DFT results

Rb2Ag(BF4)F2 (P1) by DFT-r2SCAN -> electron effective mass m* 0.76 m₀
Lu3TaO7 (Pnma, No. 62) by DFT-r2SCAN -> electron effective mass m* 2.90 m₀